Calculations on Vac_Ag^0 (site 3 of 3) in Ca2Ag4ZnGa3 (P-4m2, no. 115) (relative to the pure elements, supercell of 30 atoms) with DFT-r2SCAN yield a formation energy of 0.55 eV.
Calculations on Vac_Se^0 (site 2 of 2) in ordered PbS0.125Se0.75Te0.125 (Cmmm, no. 65) (relative to the pure elements, supercell of 32 atoms) with DFT-HSE06 (remark: doubtful: it includes the strain energy of another functional's geometry) yield a formation energy of 2.50 eV.
With r²SCAN+D4, we obtain for Vac_Ag^0 (next to 8 Ag, 2 Al and 2 Cu) in Ag6Cu5Al (Amm2, no. 38) (relative to the pure elements, supercell of 36 atoms) a formation energy of 0.57 eV.
With GAM, we obtain for Fe_Mg^0 in MgFe2 (Fd-3m, no. 227) (24-atom host supercell, Mg-rich regime) (remark: doubtful: it includes the strain energy of another functional's geometry) a formation energy of -0.64 eV.
Calculations on Cd_Ge^0 in SrCd2Ge2 (I4/mmm, no. 139) (relative to the pure elements, supercell of 25 atoms) with DFT-PBEsol yield a formation energy of -0.08 eV.
With r²SCAN+D3(BJ)-ATM+SOC, we obtain for Vac_Ti^0 (site 1 of 3) in TiWCN (P3, no. 143) (relative to the pure elements, supercell of 36 atoms) (remark: doubtful: it includes the strain energy of another functional's geometry) a formation energy of 7.11 eV.
With PET-MAD-S 1.6 (machine-learned potential), we obtain for Vac_Ta^0 in TaNb5As3P3 (Imm2, no. 44) (relative to the pure elements, supercell of 48 atoms) a formation energy of 2.32 eV.
Calculations on Vac_C^0 (next to 3 Hf and 3 Ti) in Hf2WTiC4 (R3m, no. 160) (relative to the pure elements, supercell of 32 atoms) with BLYP (remark: doubtful: it includes the strain energy of another functional's geometry) yield a formation energy of 1.17 eV.
With DFT-r2SCAN, we obtain for Vac_Ag^0 (site 1 of 3) in Ag5SnSe6 (C2/m, no. 12) (relative to the pure elements, supercell of 36 atoms) a formation energy of 0.49 eV.
With DFT-PBEsol, we obtain for Vac_Be^0 in SrBe2PAs (I4mm, no. 107) (relative to the pure elements, supercell of 25 atoms) (remark: doubtful) a formation energy of 1.76 eV.
With DFT-HSE06, we obtain for a neutral Au vacancy in Nb7Au (P4/mmm) (32-atom cell, Au-rich) (remark: doubtful: it includes the strain energy of another functional's geometry) a formation energy of 3.29 eV.
With DFT-r2SCAN, we obtain for Ru_Fe^0 in ScRuFe2C (P4/mmm, no. 123) (relative to the pure elements, supercell of 30 atoms) a formation energy of -0.59 eV.
With r²SCAN+D3(BJ), we obtain for Vac_Rb^0 (8-fold site) in Rb2AsP2 (Fmmm, no. 69) (relative to the pure elements, supercell of 50 atoms) a formation energy of 2.10 eV.
Calculations on Ba_i^0 in ordered Ba0.5Sr0.5PdGa (P-3m1, no. 164) (relative to the pure elements, supercell of 24 atoms) with DFT-HSE06 (remark: doubtful: it includes the strain energy of another functional's geometry) yield a formation energy of 1.98 eV.
Calculations on Vac_Ba^0 (next to 8 Ba) in Ba5Sr4 (I4/mmm, no. 139) (27-atom host supercell, Ba-rich regime) with DFT-HSE06 (remark: doubtful: it includes the strain energy of another functional's geometry) yield a formation energy of 0.90 eV.
With DFT-r2SCAN, we obtain for Ta_Ti^0 in TiTaO4 (P2_1/c, no. 14) (relative to the pure elements, supercell of 36 atoms) a formation energy of 1.89 eV.